a-In-Ga-O (cation ratio In:Ga = 1:1), O atom (bonded to 1 In and 2 Ga; 2.68 Å from the defect) at an O vacancy holding one H (charge -1; as H on metal; the missing O was bonded to 3 In and 1 Ga; nearest metals Ga at 1.5 Å, In at 2.4 Å, In at 2.4 Å, In at 2.5 Å and Ga at 3.6 Å) / r²SCAN (remark: not checked against measurements; a learned potential made the glass; it may ionize in a larger cell; metals trap two of the electrons, and in HSE06 such forms are almost never as stable as charge +1; without the cell's charged background, about 0.2 eV higher per unit of positive charge; with the core hole its sign may differ) / initial-state O 1s binding-energy shift (relative to its element's mean in the defect-free film): 0.16 eV / initial-state O 1s binding-energy shift (relative to the same atom without the defect): -0.24 eV
aminated monoclinic HfO2(001), with 3.8 bridging NH2 and 3.8 bridging OH per nm², Cl atom (bonded to N of the surface) of reacted Cl2 (split into Cl (on Hf) and Cl (on N)), coverage 0.95 per nm² / r2SCAN ΔSCF on r2SCAN+rVV10 geometries (remark: not checked against measurements; the surface is metastable, as it has a lower form; other products may be lower) / initial-state part of the Cl 2p3/2 shift (relative to Cl bonded to Cl in gaseous Cl2): -1.72 eV